DFT results

sphalerite-type Al₀.₆₇Sc₀.₃₃N with Ge occupying 6.25% of the cation sublattice and compensating vacancies occupying 2.08% of it, σ = 0, single SQS configuration, Al₂₈Sc₁₆Ge₃N₄₈ by r2SCAN+rVV10 => average AIM (Bader) charge of Al 2.48 e, average AIM (Bader) charge of Sc 1.87 e, average AIM (Bader) charge of Ge 2.01 e, average AIM (Bader) charge of N -2.20 e
clean a-InGaZnO₄ slab, Ta atom (bonded to 5 Cl, and to O of the surface) of intact adsorbed TaCl5, coverage = 0.86/nm2 by HSE06 ΔSCF on r2SCAN+rVV10 geometries (remark: not checked against measurements; one small patch, and a learned potential made the glass; partly dissociated, with a bond stretched by over 18%; a bond of the surface opens; less sure, as electrons probably drifted into a level that the hole pulls down; less sure for a transition metal in a compound) => XPS chemical shift of Ta 4f7/2 vs. Ta bonded to 5 Cl in TaCl₅(g) -0.99 eV